Q: What does EAM (force field) give for tetragonal WPd$_{3}$ in I4/mmm (+1% uniaxial strain along [110])?
A: The lowest optical phonon at the zone centre (negative if imaginary) is 115.5 cm⁻¹.

Q: What does r²SCAN+D3(BJ) give for trigonal SnSSe in P3m1?
A: The lowest optical phonon at the zone centre (negative if imaginary) is 19.41 cm⁻¹.